Computed values

Boltzmann equation in r²SCAN run on rhombohedral ordered Ga0.25Al1.75O3 in R-3, No. 148 finished: ratio of the best direction's lattice thermal conductivity to the worst's at 600 K by the Boltzmann equation in r2SCAN = 1.08, lattice thermal conductivity in its worst direction at 600 K by the Boltzmann equation in r2SCAN = 8.83 W/(m K), mean width of the phonons, as a share of their frequency, at 600 K by the Boltzmann equation in r2SCAN = 2.10 %, mean lattice thermal conductivity in r2SCAN at 600 K = 9.07 W/(m K)
DFT-r2SCAN run on rhombohedral La4BiSe3 in R-3m, No. 166 finished: phonon-limited resistivity at 300 K = 41.8 μΩ cm
DFT-r2SCAN run on (11-21) trigonal Ca3Al3TaSi2O14 surface in P321, No. 150 finished: surface energy = 1.26 J/m2
DFT-r2SCAN run on monoclinic LaAu3Si2 in C2/m, No. 12 finished: shear modulus = 30 GPa, Young's modulus = 82 GPa